Simulation summary

When an ordered monolayer of the thiol C6H5F9S (R-SH → RS* + ½ H2, R = 1H,1H,2H,2H-perfluorohexyl) on bare Au(111) (2.29 molecules per nm², 1 per cell) is calculated with BEEF-vdW on rev-vdW-DF2 geometries (remark: not checked against measurements; without the herringbone reconstruction), the work function of the uncoated surface is 5.38 eV.